crystal, system, method, minimum bond length from adsorbed-species carbon to surface iridium [Å], C-N bond length of the adsorbed species [Å]
adsorbed CN on Ir(111) with preadsorbed CH at 7.8 per nm², supercell area of 1.03 nm², rev-vdW-DF2, 1.97, 1.17